At the B3LYP-D4/C-PCM with no outer waters level, [GaCl(OH)(H2O)4]⁺(aq) (octahedral, singlet) shows an interatomic distance between bonded gallium and chlorine atoms of 2.275 angstrom, a Ga–O(hydroxide) bond distance of 1.859 angstrom, a d_min(Ga–OH2) of 2.084 angstrom and a longest Ga–O(aqua) distance of 2.101 angstrom.